DFT results

1. WLi2O4 (P212121), window: 700 1400: DFT (r2SCAN) frequency of the most intense Raman mode in the 700–1400 cm⁻¹ range 857 cm⁻¹, differential Raman cross-section per unit volume of the most intense peak between 700 and 1400 cm⁻¹ 484.5 10⁻⁹ per cm and steradian, total Raman efficiency S_tot in the 700–1400 cm⁻¹ window without LO lines 822.4 10⁻⁹ per cm and steradian, area of the dominant Raman band in the 700–1400 cm⁻¹ window normalised to the whole-spectrum area 22 %, maximum phonon frequency ω_max at the Gamma point (no NAC) 926 cm⁻¹
2. ZnMoO4·H2O (P-1), window: 700 1400: DFT (PBEsol) frequency of the most intense Raman mode in the 700–1400 cm⁻¹ range 943 cm⁻¹, differential Raman cross-section per unit volume of the most intense peak between 700 and 1400 cm⁻¹ 396.1 10⁻⁹ per cm and steradian, total Raman efficiency S_tot in the 700–1400 cm⁻¹ window without LO lines 656.0 10⁻⁹ per cm and steradian, area of the dominant Raman band in the 700–1400 cm⁻¹ window normalised to the whole-spectrum area 27 %, maximum phonon frequency ω_max at the Gamma point (no NAC) 3452 cm⁻¹
3. ScIO6Se (P3), window: 700 1400: DFT (r2SCAN) frequency of the most intense Raman mode in the 700–1400 cm⁻¹ range 783 cm⁻¹, differential Raman cross-section per unit volume of the most intense peak between 700 and 1400 cm⁻¹ 253.8 10⁻⁹ per cm and steradian, total Raman efficiency S_tot in the 700–1400 cm⁻¹ window without LO lines 699.5 10⁻⁹ per cm and steradian, integrated intensity of the dominant Raman line in the 700 to 1400 cm⁻¹ window normalised to the sum over all lines above 50 cm⁻¹ (LO lines excluded) 15 %, maximum phonon frequency ω_max at the Gamma point (no NAC) 883 cm⁻¹